Task: estimate the transition-state theory on RPBE//r2SCAN+rVV10 result for the etch step (*Ge)SiCl3 + HF(g) → *GeH + SiCl3F(g) (HF breaking the last Si-Ge back bond) on H-Ge(111) surface with each top Ge atom singly terminated (periodic slab with a lateral area of 1.25 nm²) (remark: r2SCAN+rVV10 missed its lab check on barriers).
Answer: log base 10 of the number of barrier crossings per second per open site from the gas at 25 °C and 1 Torr -26.4, log base 10 of the number of barrier crossings per second per open site from the gas at 250 °C and 1 Torr -13.9 and log base 10 of the number of barrier crossings per second per open site from the gas at 600 °C and 1 Torr -7.1